{"compound": "bare wurtzite ZnO(10-10)", "system": "surface Zn atom (bonded to 3 O, and to N of the adsorbate; 0.1 Å above the adsorbate-free surface's top heavy atom) beside the adsorbed product of the step SiH3* → SiH2* + H* (earlier: SiH3(NiPr2) dissociates at its bond to NiPr2), coverage 0.75 per nm²", "method": "PBEsol ΔSCF on r2SCAN+rVV10 geometries", "remark": "its lab check passed, but had no case like this; the product may have lower forms", "Zn 2p3/2 binding energy shift relative to the substrate peak [eV]": -0.09}
{"compound": "bare zinc-blende ZnS(110)", "system": "surface Zn atom (bonded to 3 S, and to Cl of the adsorbate; 2.2 Å below the adsorbate-free surface's top heavy atom) beside reacted SiCl4 (split into Cl3Si (on S and Zn) and Cl (on Zn)), coverage 0.82 per nm²", "method": "PBEsol ΔSCF on r2SCAN+rVV10 geometries", "remark": "its lab check passed, but had no case like this; other products may be lower", "Zn 2p3/2 binding energy shift relative to the substrate peak [eV]": 0.25}
{"compound": "hydroxylated monoclinic HfO2(-111) surface (2.3 terminal OH/nm², 2.3 bridging OH/nm²)", "system": "Zn atom (in HOZn; bonded to O, and to 2 O of the surface) of the adsorbed product of the step O-ZnEt* + H2O → O-Zn(OH)* + C2H6 (earlier: ZnEt2 binds at O-H and loses Et as C2H6), coverage 0.76 per nm²", "method": "r2SCAN ΔSCF on r2SCAN+rVV10 geometries", "remark": "not checked against measurements; the product may have lower forms", "Zn 2p3/2 binding energy shift with respect to the Zn atom bonded to 2 C in ZnEt2 vapour [eV]": -0.91, "initial-state part of the Zn 2p3/2 shift (relative to Zn bonded to 2 C in gaseous ZnEt2) [eV]": -0.27, "final-state (screening) part of the Zn 2p3/2 shift (relative to Zn bonded to 2 C in gaseous ZnEt2) [eV]": -0.64}
{"compound": "bare a-Al2O3", "system": "Zn atom (in C2H5Zn; bonded to C, and to 2 O of the surface) of reacted ZnEt2 (split into C2H5Zn (on O) and C2H5 (on Al)), coverage 0.90 per nm²", "method": "PBEsol ΔSCF on r2SCAN+rVV10 geometries", "remark": "not checked against measurements; one small patch, and a learned potential made the glass; other products may be lower", "Zn 2p3/2 binding energy shift with respect to the Zn atom bonded to 2 C in ZnEt2 vapour [eV]": -0.66}